First-principles data

DFT-r2SCAN predicts that Al₃Ca₃O₁₄SbSi₂ (P321, No. 150) has a G of 50 GPa and an E of 131 GPa.
r²SCAN+rVV10 predicts that InPt₂Sc (Fm3̄m, No. 225) has a G of 28.6 GPa and an E of 81.1 GPa.